First-principles data

- ZrWMoS6, neutral Mo-on-S antisite (next to 2 Mo and 1 W) in a sheet, 27-atom cell, from the pure elements: MACE-MPA-0 (machine-learned potential) defect formation enthalpy ΔHf 3.73 eV
- rhombohedral LiBaSr3B3N6 (R-3m): r2SCAN electron effective mass 0.39 m0
- MgY3N (R-3c), (10-10) surface, 7.9 Å film: HSE06 electronic DOS in a window of about ±0.2 eV centered on the Fermi energy 0.619 states/eV per atom
- Ba4Se3Te (I4/mmm): vdW-DF-C09 elastic modulus C44 13.51 GPa, polycrystalline Poisson's ratio ν (Hill average) 0.265, speed of sound (longitudinal, polycrystalline) 3.678 km/s, transverse sound velocity vt of the polycrystalline aggregate 2.081 km/s, θD from the mean sound velocity 206.6 K
- trigonal Pb5SnS5Te (P3m1), neutral Sn antisite on the Pb site (site 5 of 5), periodic cell with 36 atoms: vdW-DF3-opt2 calculated highest occupied to lowest unoccupied eigenvalue gap 0.042 eV
- orthorhombic In4GaP4As (Imm2): HISS electron effective mass 0.10 m0
- L12 MnPt3, Co replacing Mn, 11.1% Co doping: HSE06 electronic DOS in a window of about ±0.4 eV centered on the Fermi energy 0.500 states/eV per atom, spin polarization near EF 6.32 %, net spin magnetisation per cell 44.19 μB, maximum atom-resolved spin moment 4.355 μB
- monoclinic AgAlSiTe2Se2 (C2): r2SCAN+D3(BJ) (remark: doubtful: it includes the strain energy of another functional's geometry) AgAlSiTe4–AgAlSiSe4 mixing energy (I-4 endmembers as reference) 12.79 meV per atom
- monoclinic Ga2Ti2O7(010) (P21/c), 4.9 Å thick film: r2SCAN calculated band gap 3.21 eV
- cubic CaYAgIn (F-43m), Pb replacing In, site fraction 1/8: HSE06 (remark: doubtful: it includes the strain energy of another functional's geometry) substitutional energy -0.45 eV
- monoclinic ordered Hf0.5Ti0.5Se2 (C2/m), sheet, 2-layer slab: r2SCAN+D3(BJ) cleavage energy 0.39 J/m^2
- monoclinic Nb3MoWAl (Cm): HSE06 electronic DOS in a window of about ±0.4 eV centered on the Fermi energy 0.620 states/eV per atom, Mo4WAl–Nb4WAl mixing energy (C2/m endmembers as reference) 0.086 meV per atom
- orthorhombic AgIn2SbTe2(110) (Cmc21), 13.7 Å thick film: PET-OMat-S (machine-learned potential) surface energy 0.18 J/m^2
- Ti6PdBi (Pm-3), neutral Ti vacancy, 32-atom cell, from the pure elements: PET-MAD-S 1.6 (machine-learned potential) defect formation enthalpy ΔHf 1.99 eV
- tetragonal CoPd2Al3 (P4/mmm), Au replacing Co, site fraction 1/4: PBEsol (remark: doubtful) net spin magnetisation per cell 1.345 μB
- tetragonal MnPd14Ag (P4/mmm), neutral vacancy on the Pd sublattice (site 2 of 5), periodic cell with 32 atoms: PBEsol+DMFT largest persistent d-electron local moment in the paramagnet 4.278 μB, maximum instantaneous local moment of a d shell 4.340 μB
- Cd2HgTe3 (Imm2), (010) surface, 6.9 Å film: MS-PBEl CBM depth below vacuum 3.72 eV
- orthorhombic Ta5B2Ge (Fmmm), Nb replacing Ta (4-fold site), site fraction 1/20: r2SCAN+SOC (remark: doubtful: it includes the strain energy of another functional's geometry) substitutional energy 0.00 eV
- orthorhombic Zn6S5Se (C222), neutral vacancy on the S sublattice (site 2 of 3), periodic cell with 24 atoms: HSE06 average outward breathing displacement of the defect's nearest neighbours -0.066 Å, displacement d_max of the most displaced host atom 0.657 Å
- trigonal TaNbCo8Al2 (P3m1), neutral vacancy on the Al sublattice (next to 3 Al, 12 Co and 1 Ta), periodic cell with 36 atoms: r2SCAN average outward breathing displacement of the defect's nearest neighbours -0.027 Å, displacement d_max of the most displaced host atom 0.212 Å
- orthorhombic Mg2ZnSi(010) (Amm2), 11.7 Å thick film: r2SCAN work function 3.96 eV
- monoclinic Ni7Al3 (C2/m): HSE06 electronic DOS in a window of about ±0.2 eV centered on the Fermi energy 0.312 states/eV per atom
- trigonal CaYNi2As2 (P-3m1), neutral vacancy on the Ca sublattice, relative to the pure elements, supercell of 24 atoms: HSE06 (remark: doubtful: it includes the strain energy of another functional's geometry) defect formation enthalpy ΔHf 3.96 eV
- orthorhombic IrPTe (Pmn21): TM ΔHf -0.45 eV atom⁻¹